We ran r2SCAN+rVV10//rev-vdW-DF2 on NH₂* on PhEt-covered Ru(0001) (1.3 PhEt nm⁻²) (1.59 nm² cell, PhEt: ethylbenzene) (remark: the same calculation in rev-vdW-DF2 missed its lab check on clean surfaces; the clean surface's cell may differ in width) and found that its change in adsorption energy from the clean surface (positive if weaker) is 0.19 eV.